First-principles data

## Pd₈Nb [No. 139]
DFT-r2SCAN results
plasma frequency along the a axis: 5.0 eV
ħω_p,c: 4.5 eV

## Ba2IrCu [R3m]
PBEsol + spin-orbit coupling results
Drude plasma frequency: 1.9 eV
rms Fermi velocity √⟨v_F²⟩: 0.37 ×10⁶ m/s
electron–phonon coupling-weighted log-average phonon energy ħω_log: 8.3 meV
coupling-weighted RMS phonon energy: 12 meV
product λ⟨ω²⟩ of electron-phonon coupling strength and mean-square phonon energy: 12 meV²
median phonon energy weighted by α²F(ω)/ω: 9.1 meV

## Cu₇Si [No. 225]
DFT-r2SCAN results
Drude plasma frequency: 6.1 eV
rms Fermi velocity √⟨v_F²⟩: 0.88 ×10⁶ m/s
electron–phonon coupling-weighted log-average phonon energy ħω_log: 20 meV
coupling-weighted RMS phonon energy: 24 meV
product λ⟨ω²⟩ of electron-phonon coupling strength and mean-square phonon energy: 110 meV²
median phonon energy weighted by α²F(ω)/ω: 21 meV

## Sc₅AsS₅ [No. 12]
DFT-r2SCAN results
Drude plasma frequency: 3.7 eV
rms Fermi velocity √⟨v_F²⟩: 0.58 ×10⁶ m/s
spin-summed Fermi-level DOS: 0.31 per eV per atom
λ: 0.26
transport electron-phonon coupling constant: 0.32
phonon energy at which the cumulative transport electron-phonon coupling reaches half its total: 25 meV

## CaCu5-type LaCu5 [P6/mmm]
DFT-r2SCAN results
Drude plasma frequency: 5.1 eV
rms Fermi velocity √⟨v_F²⟩: 0.50 ×10⁶ m/s
spin-summed Fermi-level DOS: 0.62 per eV per atom
λ: 0.50
transport electron-phonon coupling constant: 0.53
phonon energy at which the cumulative transport electron-phonon coupling reaches half its total: 12 meV

## LuNiAl [P-62m]
DFT-r2SCAN results
Drude plasma frequency: 4.4 eV
rms Fermi velocity √⟨v_F²⟩: 0.46 ×10⁶ m/s
spin-summed Fermi-level DOS: 0.62 per eV per atom
λ: 0.41
transport electron-phonon coupling constant: 0.46
phonon energy at which the cumulative transport electron-phonon coupling reaches half its total: 13 meV

## BaSi6 [Cmcm]
DFT-r2SCAN results
Drude plasma frequency: 4.4 eV
rms Fermi velocity √⟨v_F²⟩: 0.64 ×10⁶ m/s
spin-summed Fermi-level DOS: 0.36 per eV per atom
λ: 0.64
transport electron-phonon coupling constant: 0.59
phonon energy at which the cumulative transport electron-phonon coupling reaches half its total: 19 meV

## Sc2GeAs [Cmcm]
DFT-r2SCAN results
Drude plasma frequency: 2.9 eV
rms Fermi velocity √⟨v_F²⟩: 0.45 ×10⁶ m/s
electron–phonon coupling-weighted log-average phonon energy ħω_log: 18 meV
coupling-weighted RMS phonon energy: 21 meV
product λ⟨ω²⟩ of electron-phonon coupling strength and mean-square phonon energy: 120 meV²
median phonon energy weighted by α²F(ω)/ω: 18 meV